DFT results

formula & case & method & remark & result \\
\hline
H-covered Ge(110) surface, apart from the reacting sites & reaction SiH2Cl* → SiH* + HCl(g) (elimination from an adsorbed fragment; the group's Cl leaves with one of its own H atoms) at two bonded surface atoms (Ge-SiH2Cl and Ge-H), surface supercell of 1.36 nm² & transition-state theory on r2SCAN+rVV10 & not checked against measurements; the products lie above the transition state & log10 of k in 1/s for the activated step at a temperature of 300 °C -8.9; log10 of k in 1/s for the activated step at a temperature of 400 °C -5.6; log10 of k in 1/s for the activated step at a temperature of 500 °C -3.2 \\
clean Si0.5Ge0.5(001)-(2×1) strained to Si (−2.0%) & reaction SiH4(g) → SiH3* + H* (dissociative adsorption) at the two atoms of one dimer (bare Ge and bare Ge), surface supercell of 2.36 nm² & transition-state theory on HSE06-D3(BJ)//r2SCAN+rVV10 & r2SCAN+rVV10 missed its lab check on barriers; one random arrangement of the alloy & log10 of the surface reaction rate constant in s⁻¹, starting from the adsorbed state, at 800 °C 8.8; log10 of the surface reaction rate constant in s⁻¹, starting from the adsorbed state, at 1000 °C 9.3 \\
H-covered 4H-SiC(0001) with bilayer steps & reaction H* + H* → H2(g) (recombinative desorption) at an atom of a step's edge and a top atom bonded to it (C-H and Si-H), 2.62 nm² cell & transition-state theory on r2SCAN+rVV10 & this method missed its lab check on barriers & log10 of k in 1/s for the activated step at a temperature of 1100 °C 1.3; log10 of k in 1/s for the activated step at a temperature of 1350 °C 3.2; log10 of k in 1/s for the activated step at a temperature of 1600 °C 4.6 \\
Ti(0001) with 0.8 F per nm² on its terrace & etch step *TiF2 + *F → TiF3(g) (the Ti is an adatom, and takes F from the terrace), 1.19 nm² cell & transition-state theory on r2SCAN+rVV10 & not checked against measurements; r2SCAN+rVV10's magnetism here may be an artefact; the products lie above the transition state & log10 of the rate constant of the barrier-crossing step at 25 °C, with k in s⁻¹ 2.5; log10 of the rate constant of the barrier-crossing step at 250 °C, with k in s⁻¹ 7.0; log10 of the rate constant of the barrier-crossing step at 600 °C, with k in s⁻¹ 9.4 \\